First-principles data

r2SCAN+rVV10 predicts that AgMnRb2S4 (space group Fddd, #70) has a distance between the nearest manganese and sulfur atoms of 2.14 Å, a distance between the nearest silver and sulfur atoms of 2.48 Å and a distance between the nearest rubidium and sulfur atoms of 3.31 Å.
r2SCAN+rVV10 predicts that Cl6Cu2NaSb (space group R-3, #148) has an average Bader charge of Na of 0.88 e, an average Bader charge of Cu of 0.67 e, an average Bader charge of Sb of 1.67 e and an average Bader charge of Cl of -0.65 e.
r²SCAN predicts that Cu3Na2O4 (space group C2/m, #12) has a calculated lowest direct bandgap of 0.77 eV.
r²SCAN predicts that MgReF6 (space group R-3) has an average spin moment per Re atom including induced moments of 3 Bohr magnetons.
r²SCAN predicts that As2K3O8Y (space group P-3m1, #164) has an avg. Bader vol. (K) of 19.2 Å³, an avg. Bader vol. (Y) of 12.2 Å³, an avg. Bader vol. (As) of 7.8 Å³ and an avg. Bader vol. (O) of 17.2 Å³.
r2SCAN+U shifted to the HSE06 gap predicts that FeMn3Nb8O24 (space group P2, #3) has a static index of refraction (electronic only) of 2.31, an ε∞ of 5.34, an index of refraction n for 589 nm light of 2.43, a birefringence in the long-wavelength limit of 0.109, a birefringence value (Δn) at λ = 589 nm of 0.143 and a direct-transition absorption onset at α = 1 × 10⁴ cm⁻¹ of 2.69 eV.
r2SCAN+rVV10 gives C5H6BrClN4 (space group C2/c) a number of electrons in occupied 4p states per Br atom of 5.0, a DOS-weighted average of E − E_VBM over occupied Br 4p states of -2.99 eV, a number of electrons in occupied 3p states per Cl atom of 5.1 and a DOS-weighted average of E − E_VBM over occupied Cl 3p states of -3.66 eV.
r²SCAN predicts that Ag5AlZn2 (space group Pbam, #55) has an avg. Bader vol. (Ag) of 18.3 Å³, an avg. Bader vol. (Zn) of 13.6 Å³ and an avg. Bader vol. (Al) of 10.6 Å³.
r²SCAN gives Ca3Mg7Cu2 (space group R-3m) a DOS at EF of 0.58 per eV per atom.
r²SCAN predicts that AuGa2LaMg (space group Imm2, #44) has a DOS at EF of 0.41 per eV per atom.
r²SCAN predicts that Au2Cu3Ge (space group Cmmm, #65) has a distance between the nearest copper and germanium atoms of 2.62 Å and a distance between the nearest copper and gold atoms of 2.67 Å.
HSE06 gives CoNiO12P4 (space group C2/c, #15) a calculated band gap of 5.05 eV.